Computed values

barium antimonate (BaSb2O6) (Fddd), Sb-121 Moessbauer spectrometry
functional: DFT-r2SCAN
isomer shift at Sb nuclei (InSb standard): 7.70 mm/s
nuclear quadrupole coupling constant of antimony: -2.79 mm/s
electric field gradient Vzz at Sb: 6.37 ×10²¹ V/m²
Sb-site field-gradient asymmetry parameter: 0.76

Fe4Hf3Ge2Si2 (Immm)
functional: DFT-r2SCAN
unsigned on-site spin magnetic moment (Fe, w/ SOC): 2.17 μB

intermetallic In6Al7 (R-3m)
functional: DFT-r2SCAN
imaginary part of the interband dielectric function at 3 eV: 3.6
imaginary part of the interband dielectric function at 5 eV: 0.74

CaAl4Te7 (calcium aluminum telluride) (Pmn21)
functional: r2SCAN+rVV10
energy above the convex hull: 59 meV per atom
energy of cohesion: 3.59 eV/atom
calculated density: 4.19 g/cm³
E_form (SOC): -0.690 eV/atom

AuY6Te3Se2 (C2/m)
functional: r2SCAN+rVV10
plasma energy ħω_p: 2.36 eV
√⟨v_F²⟩: 4.40 ×10⁵ m/s
ρ0 × λ: 39.7 ×10⁻¹⁶ Ω m²
minimum unscreened plasma frequency: 2.29 eV
largest principal value of ωp: 2.43 eV
product of bulk resistivity and mean free path (ρ0λ) along the optimal axis: 37.2 ×10⁻¹⁶ Ω m²

K2CuCl3 (Pnma)
functional: DFT-HSE06
computed direct gap Eg^dir: 4.07 eV
computed Eg^SOC: 4.01 eV

BiNiIrO6 (bismuth nickel iridium oxide) (P42nm)
functional: DFT-HSE06
computed direct gap Eg^dir: 1.40 eV

intermetallic Hf4Ni3Cu (Pmm2)
functional: DFT-r2SCAN
mean Bader basin volume V_Bader of Hf: 14.5 Å^3
mean Bader basin volume V_Bader of Ni: 18.0 Å^3
mean Bader basin volume V_Bader of Cu: 17.9 Å^3

NiPt3Te8 (nickel platinum telluride) (C2/m)
functional: r2SCAN+rVV10
computed Eg^SOC: 0.00 eV

CeBr2F (R3m)
functional: r2SCAN+rVV10
ΔEf: -2.95 eV/atom

SrCa2Pd7B2 (R-3m)
functional: DFT-r2SCAN
imaginary part of the interband dielectric function at 0.5 eV: 51
imaginary part of the interband dielectric function at 0.75 eV: 50
imaginary part of the interband dielectric function at 1 eV: 41
imaginary part of the interband dielectric function at 1.25 eV: 36
imaginary part of the interband dielectric function at 1.5 eV: 23
imaginary part of the interband dielectric function at 2 eV: 17

intermetallic YMg2Ni (Cmcm)
functional: DFT-r2SCAN
ratio of absorption cross-section to particle volume for a small sphere suspended in water at wavelengths of 400 to 700 nm: 19 μm²/μm³
ratio of absorption cross-section to particle volume for a small sphere suspended in water at wavelengths of 700 to 1350 nm: 5.5 μm²/μm³

intermetallic Gd5CuBi3 (P63/mcm)
functional: r2SCAN+rVV10
distance between the nearest gadolinium and copper atoms: 2.89 angstrom
distance between the nearest gadolinium and bismuth atoms: 3.18 angstrom
minimum Gd–Gd interatomic distance: 3.23 angstrom

Cs2YGaCl6 (cesium yttrium gallium chloride) (P21/c)
functional: r2SCAN+rVV10
distance between the nearest yttrium and chlorine atoms: 2.63 angstrom
distance between the nearest gallium and chlorine atoms: 2.89 angstrom
distance between the nearest cesium and chlorine atoms: 3.50 angstrom

N2H8VOF4 (Pna21)
functional: r2SCAN+U+rVV10
rate of change of the band gap with pressure: -19.9 meV/GPa
computed change in band gap per unit volumetric strain: 0.74 eV
computed dE_g^dir/d ln V: 0.73 eV
log-log slope of magnetic moment versus volume: 0.08
bulk modulus under hydrostatic loading: 37.3 GPa

Ca3B2N4 (Immm)
functional: r2SCAN shifted to the HSE06 gap
computed absorption edge offset above Eg: 1.75 eV
E_onset (direct absorption, α = 10/μm): 4.57 eV
direct absorption coefficient at 589 nm: 0.00 per μm
ideal solar cell efficiency for a 0.5 μm thick absorber with direct absorption only: 2.6 %

BaCuAl (Pnma)
functional: DFT-r2SCAN
mean Bader basin volume V_Bader of Ba: 30.6 Å^3
mean Bader basin volume V_Bader of Cu: 31.1 Å^3
mean Bader basin volume V_Bader of Al: 21.0 Å^3

C32H26Mn2N4O10 (P-1)
functional: DFT-HSE06
computed bandgap energy: 2.57 eV

KTlTcBr6 (P-31c)
functional: r2SCAN+rVV10
average QTAIM charge of K: 0.85 e
average QTAIM charge of Tl: 0.73 e
average QTAIM charge of Tc: 1.44 e
average QTAIM charge of Br: -0.50 e

intermetallic CaCu2In5 (Immm)
functional: DFT-r2SCAN
unscreened intraband plasma energy: 5.09 eV
minimum unscreened plasma energy over polarizations: 4.42 eV
first (lowest) plasmon energy: 11.62 eV
−Re(ε)/Im(ε) at a wavelength of 633 nm: 0.68
solar-weighted absorptance of an optically thick sample: 29 %
visible light transmittance of a 10 nm film: 15 %

Ca2Al2Ge3 (calcium aluminum germanide) (C2/m)
functional: DFT-r2SCAN
reflectance at a wavelength of 450 nm: 47 %
reflectance at a wavelength of 550 nm: 42 %
reflectance at a wavelength of 633 nm: 40 %
reflectance at a wavelength of 650 nm: 40 %

C10H11FINO2 (P-1)
functional: r2SCAN+rVV10
compression modulus: 12 GPa

Y6Bi2TeSe3 (C2/m)
functional: r2SCAN+rVV10
Y-4d N(EF) per eV per Y atom: 0.58
Bi-6s N(EF) per eV per Bi atom: 0.004
Bi-6p N(EF) per eV per Bi atom: 0.12
Te-5s N(EF) per eV per Te atom: 0.006
Te-5p N(EF) per eV per Te atom: 0.063
Se-4p N(EF) per eV per Se atom: 0.048

ScHf2NbCo8 (R3m)
functional: DFT-r2SCAN
compression modulus: 178 GPa